Q: What does r2SCAN+rVV10 give for a gain peak (mostly the symmetric Si-H stretch of SiH3 bonded to Ge) in the infrared difference spectrum (after less before, reacting groups only, field normal to the surface, 20 cm-1 line width) of the step SiH3Cl(g) → SiH3* + Cl* (at the two atoms of one dimer (bare Ge and bare Ge)) on otherwise H-terminated Si(001)-2×1 (A<sub>cell</sub> = 2.4 nm²) (remark: the product may have lower forms)?
A: The harmonic frequency ω is 2203 cm⁻¹.

Task: estimate the HSE06 result for C substituting for La in hexagonal lanthanum oxide (charge +3, spin 1, about C1 symmetry, nucleus: C with 3 O at 1.28 to 1.31 Å and 2 La at 3.10 to 3.21 Å, part of the defect, 3.82 Å from the atom with the most spin) (remark: a lower, rearranged state exists; not fully relaxed).
Answer: carbon-13 contact hyperfine coupling -1.73 MHz, ¹³C anisotropic hyperfine parameter b (A∥ = a + 2b) 0.33 MHz, Voronoi spin population of the atom -0.002 electrons and site-projected net spin of p character (PAW sphere) -0.002 electrons

Task: estimate the rev-vdW-DF2 result for the Ru adatom on C-precovered Ru(0001) (3.9 C/nm²) (lateral cell area: 1.02 nm²) (remark: the search may have missed a lower arrangement of the layer).
Answer: shortest bond from adsorbate Ru to surface Ru 2.47 Å

Q: What does r2SCAN + Boltzmann transport with a constant mean free path give for InNi<sub>2</sub>Lu<sub>2</sub> in P4/mbm (r²SCAN geometry) (remark: not checked against measurements)?
A: The transverse orbital magnetoresistance Δρ/ρ at Bλ = 100 T nm (averaged over three axes) is 3.0 %, the transverse orbital magnetoresistance Δρ/ρ at Bλ = 1000 T nm (averaged over three axes) is 68 %, the longitudinal orbital magnetoresistance Δρ/ρ at Bℓ = 100 T nm, averaged over three axes is 0.79 % and the longitudinal orbital magnetoresistance Δρ/ρ at Bℓ = 1000 T nm, averaged over three axes is 11 %.

Q: What does r2SCAN+rVV10 give for the HF/NiO(100) adsorption system with a bare substrate (undissociated, 0.73 molecules/nm²) (remark: no Hubbard U; at best metastable, as a reacted form is lower in r2SCAN+rVV10)?
A: The Q<sub>Bader</sub>(adsorbate), net is -0.09 e, the ΔE<sub>vac</sub> on adsorption is 0.37 eV and the unsigned net spin moment of the adsorbate by Hirshfeld population analysis is 0.02 Bohr magnetons.

Task: estimate the CCSD(T)//ωB97X-D3(BJ) result for the gas-phase dissociative ionization e⁻ + AgCl(CNMe) → Ag(CNMe) + Cl⁺ + 2 e⁻ (CNMe: methyl isocyanide) (remark: not checked against measurements).
Answer: 0 K thermochemical threshold energy 17.45 eV

Q: What does DD-r2SCAN give for an interstitial Ti atom in 4H-silicon carbide (spin magnetic moments of 1 and 2 μB in charge states +3 and +2, respectively)?
A: The mass-weighted atomic displacement between the relaxed +3 and +2 charge states is 1.04 amu^½ Å and the largest shift in atomic position between the relaxed +3 and +2 charge states is 0.11 Å.

Task: estimate the HSE06 result for As on Ga's site near the interface of Al2O3 on As-terminated In0.5Ga0.5As(001) (2.2 Å into the In0.5Ga0.5As from interface 2, the lower As-terminated (001) face of In0.5Ga0.5As against Al2O3, at a site bonded to 4 As, Fermi level at the VBM of In0.5Ga0.5As, against grey As and α-Ga) (remark: one site in one model; a hybrid's energy for a metal is a doubtful reference; not checked against measurements).
Answer: defect formation energy E<sub>f</sub> for q = +1 1.12 eV and defect formation energy E<sub>f</sub> for q = 0 1.41 eV